olivine-type Mn<sub>2</sub>SiS<sub>4</sub> / HSE06 hybrid DFT / computed smallest direct gap 2.53 eV
MnZrO3 (space group R3c) / HSE06 hybrid DFT / computed smallest direct gap 4.63 eV / ρ<sub>calc</sub> 5.32 g cm⁻³ / formation energy with respect to competing phases 32 meV atom⁻¹